HfCpCl2 adsorbed on Si-terminated HfSi(210) (axes b < c < a) by RPBE//rev-vdW-DF2 (remark: the same calculation in rev-vdW-DF2 missed its lab check) -> E_f (vs. Hf(s), CH4(g), HCl(g), H2(g)) 1.63 eV
aqueous-phase oxidation of Ga(OH)2(H2O)-PH2 (a model cluster for GaP) with H2O2 at the Ga-P bond, with 2 extra water molecules treated explicitly, 1 mol L⁻¹ etchant, oxidation via a multistep mechanism by ωB97M-V/SMD//B3LYP-D4 (remark: this method missed its lab check; includes the metal's uptake of water; the metal may hold too few waters) -> complexation free energy at 25 °C (reactant complex minus separated reactants) -2.8 kJ mol⁻¹, G_rel of the 1st TS (Ga–O formation with 2-fold H transfer, 25 °C, separated reactants as reference) 45.8 kJ mol⁻¹, ΔG(INT1) at 25 °C relative to separated reactants (scissile bond intact, incoming non-water ligand coordinated to the metal) 3.1 kJ mol⁻¹, TS2 free energy vs. free reactants (2 H transfers, 25 °C) 71.4 kJ mol⁻¹, ΔG of the second intermediate vs. separated reactants (bond intact, new ligand other than H2O on the metal, 25 °C) 18.8 kJ mol⁻¹, G_rel of the product complex (25 °C, reference: infinitely separated reactants) -344.7 kJ mol⁻¹